DFT results

monoclinic CsIn$_5$Te$_8$ (cesium indium telluride) in P2, No. 3 / r2SCAN+rVV10 / mean atomic volume: 40 Å³/atom
rhombohedral ordered Sr$_{0.5}$Ca$_{0.5}$O in R$\bar{3}$m, No. 166 / r2SCAN / mean atomic volume: 15 Å³/atom
tetragonal intermetallic Ca$_4$TlPb$_3$ in P4/mmm, No. 123 / r2SCAN / formation energy per atom: -0.6 eV per atom
orthorhombic Ba$_3$Ge (barium germanide) in Cmcm, No. 63, (041) surface plane / r2SCAN+rVV10 / workfunction: 2.3 eV
rutile-type zirconia / r2SCAN / calculated density: 5.30 g/cm³ / energy relative to competing phases: 62 meV atom⁻¹ / atomisation energy per atom: 7.47 eV per atom; vs expt.: ZrO2 (P21/c): cohesive energy 7.59 eV per atom (atomization enthalpy at 298 K, from measured heats, thermochemical cycle); ZrO2 (phase not stated): density 5.9 g/cm³
BeGa2O4 in Pnma / r2SCAN / r2SCAN Boltzmann-transport lattice thermal conductivity κ$_l$ along the best-conducting direction at room temperature: 14.00 W/(m·K) / ratio of lattice thermal conductivity to coefficient of linear thermal expansion at room temperature (r2SCAN): 1.59 MW/m
Pd6Ag2P in Fm-3m / anisotropic Eliashberg theory in r2SCAN / anisotropic Migdal–Eliashberg critical temperature T$_c$ (r²SCAN, SOC-corrected where applicable): 0.0 K
triclinic N$_2$O$_4$Ta$_2$Ti in P$\bar{1}$, No. 2 / r2SCANh / static k value: 25
cubic intermetallic ZrRh$_2$Cd in Fm$\bar{3}$m, No. 225 / HSE06 / calculated energy band gap: 0.0 eV
triclinic Ca$_9$Hg$_{11}$O$_{20}$ (calcium mercury oxide) in P$\bar{1}$, No. 2, gap: HSE06, wavelength: 589, thickness: 500 / r2SCAN with independent particles and HSE06's gap, at long wavelengths / long-wavelength refractive index (IPA): 1.81 / long-wavelength birefringence in the independent-particle approximation: 0.135
monoclinic Ti$_4$WO$_{11}$ (titanium tungsten oxide) in C2, No. 5 / HSE06 / mean atomic volume: 13 Å³/atom
rhombohedral Cd$_2$LaNaS$_2$Te$_2$ in R$\bar{3}$m, No. 166, bands: hse06, direction: fastest, kelvin: 300, field: 100, length: 50 / ensemble Monte Carlo (on r2SCAN's valleys corrected by HSE06) / peak drift velocity v$_p$ of electrons: 0.68 10⁷ cm/s / E-field to attain 90% of max. electron velocity: 25 kV/cm / electric field at peak electron drift velocity: 37 kV/cm / percentage fall in electron velocity from its maximum on doubling the field: 24 % / electron drift velocity v$_d$ at E = 100 kV/cm: 0.47 10⁷ cm/s / average electron energy at 100 kV/cm: 0.193 eV